Simulation summary

At the r2SCAN+rVV10 on rev-vdW-DF2 geometries level, an ordered monolayer of the phosphonic acid C11H25O4P (R-PO(OH)2 → RPO3H* + ½ H2, R = 11-hydroxyundecyl) on clean Al(111) single-crystal surface (4.15 molecules per nm², 2 per cell) (remark: not checked against measurements; a thicker slab binds a little more weakly) shows a reaction energy per molecule (from the uncoated surface and the gas, negative if favourable) of -3.44 eV.

According to rev-vdW-DF2, an ordered monolayer of the carboxylic acid C7HF5O2 (R-COOH → RCOO* + ½ H2, R = pentafluorophenyl) on bare TiN(100) (3.2 molecules per nm², 2 per cell) (remark: not checked against measurements) has a reaction energy per molecule (from the uncoated surface and the gas, negative if favourable) of -2.66 eV, a reaction energy per area (from the uncoated surface and the gas, negative if favourable) of -8.5 eV/nm² and a work function of the uncoated surface of 3.18 eV.

According to optB88-vdW on rev-vdW-DF2 geometries, an ordered monolayer of the thiol C6H6S (R-SH → RS* + ½ H2, R = phenyl) on clean Nb(110) single-crystal surface (5.21 molecules per nm², 2 per cell) (remark: not checked against measurements) has a reaction energy per molecule (from the uncoated surface and the gas, negative if favourable) of -2.91 eV.

According to BEEF-vdW on rev-vdW-DF2 geometries, an ordered monolayer of the amine C12H27N (R-NH2 → RNH2*, R = dodecyl) on clean Ti(0001) single-crystal surface (5.39 molecules per nm², 2 per cell) (remark: not checked against measurements; r2SCAN+rVV10's magnetism here may be an artefact; without spin, though the layer may be magnetic) has a reaction energy per molecule (from the uncoated surface and the gas, negative if favourable) of -1.30 eV.

According to rev-vdW-DF2, an ordered monolayer of the alcohol C8H18O (R-OH → RO* + H*, R = octyl, H* on a surface anion) on bare GaN(10-10) (2.43 molecules per nm², 2 per cell) (remark: not checked against measurements) has a reaction energy per molecule (from the uncoated surface and the gas, negative if favourable) of -2.93 eV and a reaction energy per area (from the uncoated surface and the gas, negative if favourable) of -7.1 eV/nm².

At the BEEF-vdW on rev-vdW-DF2 geometries level, an ordered monolayer of the alkyne C20H38 (C-H* + R-C≡CH → C-CH=CHR*, R = octadecyl) on diamond(111) fully terminated by H, one H per top-layer C atom (5.21 molecules per nm², 2 per cell) (remark: not checked against measurements) shows a reaction energy per molecule (from the uncoated surface and the gas, negative if favourable) of -2.02 eV.

At the optB88-vdW on rev-vdW-DF2 geometries level, an ordered monolayer of the amine C4H11N (R-NH2 → RNH2*, R = butyl) on pristine α-Al₂O₃(1-102) (4.11 molecules per nm², 1 per cell) (remark: not checked against measurements) shows a reaction energy per molecule (from the uncoated surface and the gas, negative if favourable) of -2.17 eV.

At the r2SCAN+rVV10 on rev-vdW-DF2 geometries level, an ordered monolayer of the amine C4H11N (R-NH2 → RNH2*, R = butyl) on bare CoSi2(111), ending in a Si-Co-Si trilayer (3.28 molecules per nm², 2 per cell) (remark: not checked against measurements; not every molecule is bonded to the surface) shows a reaction energy per molecule (from the uncoated surface and the gas, negative if favourable) of -1.26 eV.

According to rev-vdW-DF2, an ordered monolayer of the thiol C12H10S (R-SH → RS* + H*, R = biphenyl-4-yl, H* on a surface anion) on bare AlN(10-10) surface (2.59 molecules per nm², 2 per cell) (remark: not checked against measurements) has a reaction energy per molecule (from the uncoated surface and the gas, negative if favourable) of -3.70 eV and a reaction energy per area (from the uncoated surface and the gas, negative if favourable) of -9.6 eV/nm².

At the BEEF-vdW on rev-vdW-DF2 geometries level, an ordered monolayer of the phosphonic acid C12H27O3P (R-PO(OH)2 → RPO3H* + H*, R = dodecyl, H* on a surface anion) on bare tetragonal SrTiO3(001), TiO2-ended (4.95 molecules per nm², 3 per cell) (remark: not checked against measurements; a proton has passed between the heads, so the equation gives their average form) shows a reaction energy per molecule (from the uncoated surface and the gas, negative if favourable) of -2.63 eV.

At the BEEF-vdW on rev-vdW-DF2 geometries level, an ordered monolayer of the amine C10H6F17N (R-NH2 → RNH2*, R = 1H,1H,2H,2H-perfluorodecyl) on clean Ni(111) single-crystal surface (2.4 molecules per nm², 1 per cell) (remark: not checked against measurements) shows a reaction energy per molecule (from the uncoated surface and the gas, negative if favourable) of -1.57 eV and a work function of the uncoated surface of 5.27 eV.

According to rev-vdW-DF2, an ordered monolayer of the phosphonic acid C6H7O3P (R-PO(OH)2 → RPO3H* + ½ H2, R = phenyl) on clean Pd(111) single-crystal surface (4.36 molecules per nm², 2 per cell) (remark: not checked against measurements; r2SCAN+rVV10's magnetism here may be an artefact; without spin, though the layer may be magnetic) has a reaction energy per molecule (from the uncoated surface and the gas, negative if favourable) of -1.25 eV and a reaction energy per area (from the uncoated surface and the gas, negative if favourable) of -5.5 eV/nm².